DFT results

| Compound | Symmetry | Method | Formation energy per atom [eV atom⁻¹] |
|---|---|---|---|
| Zr4CoPt3Ge4 (zirconium cobalt platinum germanide) | Pm, monoclinic | PET-OMat-S (machine-learned potential) | -0.92 |